Computed values

Crystal; Symmetry; Case; Theory; Remark; Result
Sn4C3Ge; P-43m; -; DFT-LDA; -; "polycrystalline shear modulus in the Voigt-Reuss-Hill approximation 59.58 GPa; aggregate Young's modulus Y (VRH) 151.0 GPa; C11 164.6 GPa; C12 79.59 GPa; C44 74.69 GPa; Voigt-Reuss-Hill Poisson ratio ν_VRH 0.267"
WGeO4; R-3m; -; SCAN; doubtful: it includes the strain energy of another functional's geometry; heat of formation -1.69 eV atom⁻¹
W2MoN3; R32; R32 order with 42% unlike pairs; DFT (PBE); -; density of electronic states g(E) within roughly 0.4 eV on either side of the Fermi level 0.532 states/eV per atom
ZrSn3S8; R-3m; -; DFT (PBEsol); -; harmonic average of the effective mass of holes over crystal directions 0.856 m0